Calculated properties

fourth intermediate in the aqueous cleavage of the Si-N bond of Si(NH2)F2-NH2 (a cluster model of silicon nitride) by HF, 3 further explicit waters, etchant at 1 mol/L, associative path; at this point: adduct; ωB97M-V/SMD//B3LYP-D4; WBI of the Si–N bond to the leaving group: 0.45; IAO-derived charge of the silicon center: 1.93 e; q_IAO(leaving N): -0.76 e; bond order (Wiberg) of the new Si–O linkage: 0.57
GaN(0001) slab with its topmost Ga atoms present as 75% Ga–OH and 25% Ga–H2O, band of the scissor of OH2 bonded to Ga (the higher in wavenumber of 2 such; one mode per cell), supercell cross-section 1.0 nm²; r²SCAN+rVV10 (remark: the slab has an unscreened polarization field); vibrational frequency in the harmonic approximation: 1584 cm⁻¹; ν̃_harm with H replaced by ²H: 1148 cm⁻¹